Compound, Functional, Remark, Apparent activation energy relative to the gas-phase reactant [eV]
reaction Si3H8* → SiH3SiH2SiH2* + H* on Si-terminated ZrSi2(021) (axes c < a < b), rev-vdW-DF2, this method missed its lab check, -0.64